Computed values

Within DFT-r2SCAN, CsTlO₂ (space group No. 166) is found to have a mean atoms-in-molecules (AIM) basin volume for Cs of 27.9 Å³, a mean atoms-in-molecules (AIM) basin volume for Tl of 17.1 Å³ and a mean atoms-in-molecules (AIM) basin volume for O of 14.1 Å³.
Within DFT-r2SCAN, Cs₂AsOF₅ (space group No. 107) is found to have a convex hull distance ΔE_hull of 0.0 meV atom⁻¹, a cohesive energy of 3.83 eV atom⁻¹ and a density ρ of 4.08 g/cm³.
Within DFT-r2SCAN, Zr₂TaPt (space group No. 123) is found to have a bulk modulus K of 158 GPa.
Pb3TcO6 (space group Cmc21) was studied in r2SCAN+rVV10, where its effective mass of electrons equals 2.60 m0.
Within DFT-r2SCAN, YAgInSn (space group Pmmm) is found to have an elastic stiffness constant C44 of 36.4 GPa, an elastic stiffness constant C55 of 44.4 GPa and an elastic stiffness constant C66 of 47.1 GPa.
Zr₃Co₈Zn (space group No. 160) was studied in DFT-r2SCAN, where its log-log slope of magnetic moment versus volume equals 1.62 and its B equals 162 GPa.
NH₄Ni(HCO₂)Cl₂ (space group No. 15) was studied in r2SCAN+U+rVV10, where its magnetisation μ0M equals 0.17 T.
Within DFT-r2SCAN, Sc₃SiC₃ (space group No. 63) is found to have a CIELAB lightness L* of 67, a redness (a*) of -2, a colour coordinate b* of 1 and a C* value in CIELAB color space of 3.